{"formula": "C15 TaV₂", "sg": "Fd3̄m", "case": "Ru substituting for vanadium (Ru_V), substitution level 1/16", "xc": "vdW-DF3-opt1", "DOS within ~0.4 eV of EF [states/eV per atom]": 1.095}
{"formula": "BaCu₂PdO₄", "sg": "Ama2", "xc": "GGA-PBEsol", "mean atomic volume [Å³/atom]": 13}
{"formula": "Sr₅Tl₃", "sg": "Fmmm", "xc": "r²SCAN+SOC", "DOS within ~0.4 eV of EF [states/eV per atom]": 0.916}
{"formula": "ordered W₀.₅Mo₀.₅O₃", "sg": "Pm", "xc": "LDA", "remark": "doubtful", "effective mass of electrons [m0]": 0.77}
{"formula": "CaBiS₂Br", "sg": "C2/m", "case": "As substituting for S (AsS) (4-fold site), substitution level 1/12", "xc": "HSE", "remark": "doubtful", "theoretical largest energy gap near the Fermi level [eV]": 1.382}
{"formula": "CrIr5", "sg": "P-62m", "case": "(10-10) surface, 8.1 Å film", "xc": "HSE", "net magnetic moment μ [μB/atom]": 0.5}
{"formula": "Fe4Rh5Zn", "sg": "P4/mmm", "case": "(110) surface, 8.4 Å film", "xc": "HSE", "net magnetic moment μ [μB/atom]": 1.8}
{"formula": "ordered MoVSe₃.₅Te₀.₅", "sg": "Cm", "xc": "LDA", "DOS within ~0.4 eV of EF [states/eV per atom]": 0.315, "spin polarisation near the Fermi level [%]": -14.93, "largest atomic spin magnetic moment [Bohr magnetons]": 1.101}